[RPBE//rev-vdW-DF2] the reaction RuO(OH)* → RuO* + OH* on Al/Ru-terminated RuAl(110) (remark: this method puts whole depositions too far uphill): reaction energy (each species adsorbed separately) = 0.03 eV
[DD-r2SCAN] rock-salt MgO, substitutional vanadium on the magnesium site, in its lowest form at each charge (remark: not checked against measurements): relaxation volume (charge +1, Fermi level at the valence band top) = 0.6 Å³, relaxation volume (charge +1, Fermi level at the conduction band bottom) = 11.0 Å³
[ωB97X-D3(BJ)] gaseous Sc(OH)(OEt)2, name: diethoxo(hydroxo)scandium: zero-point energy = 4.166 eV
[binary-encounter-Bethe (BEB) theory on G0W0 levels//ωB97X-D3(BJ)] gaseous acac, name: the neutral radical of the acetylacetonato ligand (remark: this method missed its lab check): peak total electron-impact ionization cross section = 14.8 Å²
[HSE06 on r2SCAN geometries] a-In–Ga–Zn–O with cation ratio In:Ga:Zn = 1:4:1, O atom (bonded to 1 Ga and 2 Zn; 1.63 Å from the defect) at an O vacancy with one H 2.5 Å away (charge +1; as H on metal; the missing O was bonded to 3 Ga; the metals nearest to the vacant site are Ga at 1.8 Å, Ga at 2.2 Å, Ga at 2.3 Å, Zn at 2.8 Å and Ga at 3.1 Å) (remark: such values missed their lab check; a learned potential made the glass): quadrupole coupling C_Q of ¹⁷O = 5.05 MHz
[r2SCAN meta-GGA] a-In–Ga–Zn–O with cation ratio In:Ga:Zn = 1:1:4, Zn atom (bonded to 4 O; 3.55 Å from the defect) at an O vacancy with one H 3.6 Å away (charge -1; as H on metal; the missing O was bonded to 2 In and 2 Zn; the metals nearest to the vacant site are In at 1.8 Å, In at 2.1 Å, Zn at 2.3 Å, Zn at 2.4 Å and In at 3.5 Å) (remark: not checked against measurements; a learned potential made the glass; it may ionize in a larger cell; metals trap two of the electrons, and in HSE06 such forms are almost never as stable as charge +1; without the cell's charged background, about 0.2 eV higher per unit of positive charge; with the core hole its sign may differ): initial-state Zn 1s binding-energy shift (relative to its element's mean in the defect-free film) = -0.51 eV, initial-state Zn 1s binding-energy shift (relative to the same atom without the defect) = 0.04 eV
[DFT (PBEsol)] Ga2O3 in R-3c, corundum-type structure, in shear on (0001) along [-1100], other stresses relaxed: true shear stress (at 1.4% shear strain) = 1.12 GPa, true shear stress (at 3.5% shear strain) = 2.77 GPa, true shear stress (at 7% shear strain) = 5.49 GPa, true shear stress (at 10.5% shear strain) = 8.00 GPa, true shear stress (at 14% shear strain) = 10.2 GPa
[RPBE//r2SCAN+rVV10] adsorbate-free Al(111), etch step CH3Cl(g) → CH3 (on 1 Al) + Cl (on 1 Al) (CH3Cl breaking its C-Cl bond), 1.10 nm² cell (remark: not checked against measurements): activation barrier (from the adsorbed state) = 0.69 eV, transition-state energy (relative to the separated reactants) = 0.78 eV, reverse barrier = 2.00 eV, overall barrier (largest rise from any state to a later one) = 0.78 eV
[HISS] N on Si's site near the interface of pseudomorphic Si0.75Ge0.25 on Si(001), 2.4 Å into the Si from interface 1, at a site bonded to 4 Si (remark: one site in one model; shallow levels aren't counted): stable charge with the Fermi level at the VBM of Si0.75Ge0.25 = 1 e, stable charge with the Fermi level at the CBM of Si0.75Ge0.25 = -1 e
[RPBE ΔSCF on r2SCAN+rVV10 geometries] clean, distorted cubic TaN(100) surface, C atom (bonded to 3 H and Ga) of intact adsorbed GaMe3, coverage 0.65 per nm² (remark: its lab check passed, but had no case like this; the thin slab distorts; the surface is metastable, as it has a lower form; the slab is probably too thin, so it may be 0.4 eV off): core-level C 1s binding energy (from the Fermi level, calibrated to one measured line) = 284.52 eV
[r2SCAN ΔSCF] W(110)/m-HfO2(010)/W(110) stack with 5.6 extra O atoms per nm², O atom (bonded to 2 Hf at 1.95 to 1.99 Å and 1 W at 2.15 Å; 2.0 Å from the defect's centre; 2.2 Å into the monoclinic HfO2(010) from the electrode's outer plane) at an O vacancy (3.9 Å into the monoclinic HfO2(010) from the electrode's outer plane) in a stack (remark: atoms' shifts narrowly missed their lab check; one small model of the interface; includes a wider rearrangement of the stack; the oxide's binding energies are probably too high): core-level O 1s binding energy (from the Fermi level, calibrated to one measured line) = 530.79 eV
[r2SCAN meta-GGA] Zr atom dissolved interstitially in amorphous W2C, relaxed from the largest voids, mean over sites (remark: a learned potential made the glass): Bader charge of Zr (at the easiest hop's saddle) = 1.60 e, Bader volume of Zr (at the easiest hop's saddle) = 12.1 Å³, magnetic moment of Zr (at the easiest hop's saddle) = 0 μB, distance from Zr to its nearest atom (at the easiest hop's saddle) = 2.17 Å